r2SCAN+U predicts that Cu₃Fe₄(PO₄)₆ (P1̄) has a bulk modulus B_0 of 119 GPa. r2SCAN+rVV10 predicts that CsRbAuSb (P21/m) has an average Bader volume of Cs of 40.1 Å³, an average Bader volume of Rb of 30.7 Å³, an average Bader volume of Au of 34.5 Å³ and an average Bader volume of Sb of 49.4 Å³. r2SCAN+rVV10 gives SrLaTeSe (R3m) a N(E_F) including spin-orbit coupling of 0.48 per eV per atom. r2SCAN+rVV10 predicts that VHSe (P21/m) has a reflection dip wavelength λ_dip of 660 nm and a dip reflectance of 33 %. r²SCAN predicts that Ag₄SbSe (P4/mmm) has an orbital-resolved DOS at E_F for Ag 4d (eV⁻¹ per Ag atom) of 0.042, an orbital-resolved DOS at E_F for Sb 5s (eV⁻¹ per Sb atom) of 0.038, an orbital-resolved DOS at E_F for Sb 5p (eV⁻¹ per Sb atom) of 0.56 and an orbital-resolved DOS at E_F for Se 4p (eV⁻¹ per Se atom) of 0.095. r²SCAN gives Mg₄In₅Sn₂ (P2/m) a reflection dip wavelength λ_dip of 450 nm and a dip reflectance of 76 %. r²SCAN gives hexagonal Mn₃Ge (P6₃/mmc) a colour parameter L* of 76, a CIELAB a* of 1, a CIE b* of 2 and a CIE 1976 a,b chroma of 2. r2SCAN+U predicts that LiIn₂CrF₆ (Fm3̄m) has an effective valence band density of states (300 K) of 8.5e+19 cm⁻³, an energy offset ΔE to the next same-spin valence band of 0.19 eV and a ΔE to VB top of opposite spin of 0.13 eV.